First-principles data

- rhodium silicide (RhSi) (Pnma), (110) surface plane, outer planes as cut: Rh2/Si/Si/Rh2 at depths of 0.0/0.5/0.9/1.4 Å, axes: 5.6 × 3.1 × 6.4 Å: RPBE//rev-vdW-DF2 (remark: not checked against measurements) surface energy per unit area (at mid-range chemical potentials) 1.82 J m-2
- nickel disilicide (NiSi2) (Fm-3m), (100) surface plane, outer planes as cut: Ni/Si2/Ni/Si2 at depths of 0.0/1.4/2.7/4.1 Å: r2SCAN+rVV10//rev-vdW-DF2 (remark: not checked against measurements) surface energy per unit area (at mid-range chemical potentials) 2.09 J m-2